Simulation summary

DFT (PBEsol) predicts that MgHgS₂ [Pna2₁, orthorhombic] has a hole effective mass (harmonic mean over directions) of 0.513 mₑ, a VRH shear modulus G of 16.39 GPa, a Young's modulus E in the Hill approximation of 44.95 GPa, a VRH Poisson's ratio of 0.372 and an aggregate compressional wave velocity VP of 3.995 km/s.
DFT (PBEsol) predicts that Ba2HgSbBi [Cmc21] has a formation energy of -0.8 eV/atom.
r2SCAN meta-GGA gives SnPb [I-4m2, tetragonal] an atomic volume of 30 Å3/atom.
r²SCAN+D3(BJ)-ATM gives magnesium replacing indium (MgIn) (site 3 of 3) in In₃N₂P [Cmc2₁, orthorhombic] (site fraction 1/12) a ΔE_sub of -0.6 eV.
HSE12s predicts that W₃Mo₂GeSi₉ [Fmm2, orthorhombic] has an average DOS within approximately ±0.4 eV of the Fermi level of 0.069 states/eV per atom.
MS-PBEl predicts that Ti4Fe [I4/m] (remark: doubtful: it includes the strain energy of another functional's geometry) has a formation energy of -0.1 eV/atom.
WC predicts that the SnGe₂ (100) surface [C2/m, monoclinic] (d_slab = 9.0 Å, hydrogen termination) has a calculated direct band gap of 0.752 eV.
r2SCAN meta-GGA gives Sr₅CaAs₄P₂ [Amm2, orthorhombic] an atomic volume of 29 Å3/atom.
HSE06 hybrid DFT predicts that the neutral hydrogen interstitial (Hᵢ) in Sc₆PtCu₅ [Cmmm, orthorhombic] (36-atom simulation cell, with respect to the elemental phases) (remark: doubtful: it includes the strain energy of another functional's geometry) has an E_form of -0.4 eV.
HSE06 hybrid DFT gives the (11-20) surface of LaZnAsN [P63mc] (6.0 Å film) a calculated band gap of 0.0 eV.
WC gives a (110) film of PbZrF6 (about 9 Å thick, with Br for the outermost F) a calculated band gap of 3.4 eV.
r2SCAN meta-GGA gives a neutral missing bismuth atom (VBi) in LiSc₂BiO₆ [R3, rhombohedral] (40 atoms/cell) a net spin magnetic moment per cell of 5 μB and a largest single-site spin moment (m_max) of 0.749 μB.
DFT (PBEsol) gives the IrNiSi₄ (11-20) surface [R-3m, rhombohedral] (3.9 Å thin film) a specific surface energy of 1.5 J/m².
DFT (PBEsol) predicts that MgY₂Sc [P4/mmm, tetragonal] has a θD from elastic constants of 247.5 K.
MACE-MPA-0 (machine-learned potential) predicts that a neutral missing scandium atom (VSc) in ScPd₅Si [P4/mmm, tetragonal] (28-atom simulation cell, with respect to the elemental phases) has an E_form of 4.6 eV.
HSEsol predicts that a neutral Se-on-S antisite (site 2 of 4) in HgZn3S2Se2 [P3m1] (48-atom cell) has a calculated largest energy gap near the Fermi level of 0.992 eV and a calculated energy separation between the highest filled and lowest empty states of 0.992 eV.
SevenNet-0 (machine-learned potential) predicts that aluminum replacing silicon (AlSi) (site 4 of 6) in Si₆Ge₅Sn [Pm, monoclinic] (site fraction 1/24) has a ΔE_sub of 0.2 eV.
HSE12s+SOC gives the BaCuGe₃ (100) surface [I4mm, tetragonal] (4.5 Å thin film) an average DOS within approximately ±0.2 eV of the Fermi level of 0.543 states/eV per atom.
EAM (force field) gives the CoCu (10-11) surface [R-3m, rhombohedral] (4.3 Å thin film) a specific surface energy of 1.9 J/m².
DFT (PBEsol) gives TiTaSi [P4/nmm, tetragonal] an elastic tensor component C33 of 378.1 GPa, an elastic tensor component C44 of 100.7 GPa and a VRH Poisson's ratio of 0.296.
r2SCAN meta-GGA gives Ni substituting for V in SrVO2H [P4/mmm] (1 in 8) a ΔE_sub of 2.4 eV.
r2SCAN meta-GGA predicts that a neutral missing silicon atom (VSi) (site 5 of 5) in Si₄C [Imm2, orthorhombic] (30 atoms/cell) has an average DOS within approximately ±0.4 eV of the Fermi level of 0.136 states/eV per atom.
HSE06 hybrid DFT gives the NaCl-type GaN (110) surface (4.5 Å thin film) a calculated band gap of 0.0 eV. When bulk GaN (P63mc) is measured, the band gap is 3.4 eV (bulk).
HSE06 hybrid DFT gives Cs₂CdGeS₂O₂ [C2, monoclinic] an effective mass of electrons of 0.36 mₑ.